RbTlCuAuI4 (space group C2) (+1% uniaxial strain along [100]) was studied in PET-OMat-S (machine-learned potential), where its lowest ω_opt(Γ) (< 0 if imaginary) equals 16.87 cm⁻¹. HfSnS3Te (space group P3m1) (on the lattice of TiSnS3Te) was studied in r²SCAN+D3(BJ), where its lowest ω_opt(Γ) (< 0 if imaginary) equals 21.99 cm⁻¹. CdMgSeS (space group #25) (-1.5% (001) biaxial strain) was studied in HSE06, where its lowest ω_opt(Γ) (< 0 if imaginary) equals 33.88 cm⁻¹. Within PBEsol, Al2Ga5As4Sb3 (space group #160) (ε_biax = -1.5% in the (10-10) plane, all other strains zero) is found to have a lowest ω_opt(Γ) (< 0 if imaginary) of 29.08 cm⁻¹. Within r2SCAN, AgSc3Y2Se8 (space group #160) is found to have a lowest ω_opt(Γ) (< 0 if imaginary) of 57.92 cm⁻¹. SrO2 (space group Cmcm) was studied in LDA, where its lowest ω_opt(Γ) (< 0 if imaginary) equals 107.2 cm⁻¹. Within Stillinger-Weber (force field), Cd3Hg2S4Te (space group Imm2) (+1.5% biaxial strain in the (100) plane) is found to have a lowest ω_opt(Γ) (< 0 if imaginary) of 43.47 cm⁻¹. Within r2SCAN, weberite-type La3TaO7 (space group Cmcm) (-1% uniaxial strain along [010]) is found to have a lowest ω_opt(Γ) (< 0 if imaginary) of 18.96 cm⁻¹, a mean clamped-ion dielectric constant of 4.490 and a zero-frequency electronic refractive index (directional average) of 2.119. Al3CuRu2 (space group #123) was studied in HSE12, where its lowest ω_opt(Γ) (< 0 if imaginary) equals 119.0 cm⁻¹. In2ZrF6 (space group C2/m) (-2% uniaxial strain along [100]) was studied in PBEsol, where its lowest ω_opt(Γ) (< 0 if imaginary) equals 28.57 cm⁻¹, its mean clamped-ion dielectric constant equals 3.387 and its zero-frequency electronic refractive index (directional average) equals 1.840. ZrNb3C3 (space group R3m) was studied in PET-OMat-S (machine-learned potential), where its lowest ω_opt(Γ) (< 0 if imaginary) equals 84.49 cm⁻¹. Within PET-MAD-S 1.6+D3(BJ) (machine-learned potential), GaFrS2 (space group #15) is found to have a lowest ω_opt(Γ) (< 0 if imaginary) of 31.45 cm⁻¹. Al3Mo (space group #194) was studied in PBEsol, where its lowest ω_opt(Γ) (< 0 if imaginary) equals -165.2 cm⁻¹. Pt5Mn (space group #65) was studied in PBEsol, where its lowest ω_opt(Γ) (< 0 if imaginary) equals 98.61 cm⁻¹. Zn3BeS2Se2 (space group #35) (-1% (001) biaxial strain) was studied in r2SCAN, where its lowest ω_opt(Γ) (< 0 if imaginary) equals 82.26 cm⁻¹, its mean clamped-ion dielectric constant equals 5.750 and its zero-frequency electronic refractive index (directional average) equals 2.398. Within PBEsol, BiIn2LiS2 (space group #119) (remark: metallic, and in good metals electrons carry most of the heat; the lattice part leaves out scattering by electrons, so may be too high) is found to have a lowest ω_opt(Γ) (< 0 if imaginary) of 19.16 cm⁻¹, a direction-averaged lattice contribution to the thermal conductivity at room temperature of 2.309 W m⁻¹ K⁻¹, a 300 K lattice thermal conductivity (LTC) transverse to the c axis of 2.946 W m⁻¹ K⁻¹, a lattice thermal conductivity in the c direction at room temperature of 1.035 W m⁻¹ K⁻¹ and an average lattice thermal conductivity of the isotopically pure crystal at room temperature of 2.313 W m⁻¹ K⁻¹. AuSrH3 (space group #160) was studied in SG4, where its lowest ω_opt(Γ) (< 0 if imaginary) equals 64.40 cm⁻¹. Within optB88-vdW, Cu2ScYTe4 (space group #10) is found to have a lowest ω_opt(Γ) (< 0 if imaginary) of 53.21 cm⁻¹. Within r2SCAN, Cd3MgS3Se (space group #156) (ε_biax = +2.4% in the (0001) plane, all other strains zero) is found to have a lowest ω_opt(Γ) (< 0 if imaginary) of 34.98 cm⁻¹, a mean clamped-ion dielectric constant of 5.163 and a zero-frequency electronic refractive index (directional average) of 2.272. MnScAsO (space group #129) was studied in HSE06, where its lowest ω_opt(Γ) (< 0 if imaginary) equals 19.37 cm⁻¹. Within r2SCAN, Al2In2P3As (space group #160) (uniaxial [0001] strain of -1%) is found to have a lowest ω_opt(Γ) (< 0 if imaginary) of 44.18 cm⁻¹, a mean clamped-ion dielectric constant of 8.676 and a zero-frequency electronic refractive index (directional average) of 2.945. MgSnSSe (space group #115) was studied in PET-OMAD-S (machine-learned potential), where its lowest ω_opt(Γ) (< 0 if imaginary) equals -64.92 cm⁻¹. Within PET-OMat-S (machine-learned potential), CdMg3STe3 (space group #160) is found to have a lowest ω_opt(Γ) (< 0 if imaginary) of 45.36 cm⁻¹. cubic perovskite MoBaO3 (space group #221) (uniaxial [001] strain of +0.5%) was studied in r2SCAN, where its lowest ω_opt(Γ) (< 0 if imaginary) equals 143.9 cm⁻¹.